rev-vdW-DF2 gives Co(CH2CHCH2)(CO)3 adsorbed on Si-terminated CoSi2(111) precovered with 16.1 Si per nm² (1.49 nm² cell) a shortest C–Si bond length between adsorbate and surface of 1.94 Å, a longest intra-adsorbate Co-C bond length of 2.21 Å, a r(C–H) within the adsorbate of 1.15 Å, a length of the longest C-C bond within the adsorbed species of 1.51 Å and a longest intra-adsorbate C-O bond length of 1.16 Å.